{"compound": "KMgSbTe3", "space_group": "#11", "system": "121Sb Mössbauer effect", "method": "r²SCAN+rVV10", "Sb isomer shift relative to InSb [mm/s]": -6.74, "Sb quadrupole coupling constant [mm/s]": 3.44, "electric field gradient (EFG) V_zz at antimony nuclei [×10²¹ V/m²]": -7.85, "η_Q(Sb)": 0.03}
{"compound": "magnesium hexafluoroantimonate", "space_group": "#2", "system": "121Sb Mössbauer effect", "method": "r²SCAN+rVV10", "Sb isomer shift relative to InSb [mm/s]": 9.92, "Sb quadrupole coupling constant [mm/s]": -2.33, "electric field gradient (EFG) V_zz at antimony nuclei [×10²¹ V/m²]": 5.31, "η_Q(Sb)": 0.22}
{"compound": "Ba2BiSb2 (barium bismuth antimonide)", "space_group": "#71", "system": "121Sb Mössbauer effect", "method": "r²SCAN+rVV10", "Sb isomer shift relative to InSb [mm/s]": -0.62, "Sb quadrupole coupling constant [mm/s]": -14.83, "electric field gradient (EFG) V_zz at antimony nuclei [×10²¹ V/m²]": 33.8, "η_Q(Sb)": 0.96}
{"compound": "CoSbTe", "space_group": "Pmn21", "system": "121Sb Mössbauer spectrum", "method": "r2SCAN meta-GGA", "Sb isomer shift relative to InSb [mm/s]": -0.62, "Sb quadrupole coupling constant [mm/s]": -13.14, "electric field gradient (EFG) V_zz at antimony nuclei [×10²¹ V/m²]": 30.0, "η_Q(Sb)": 0.10}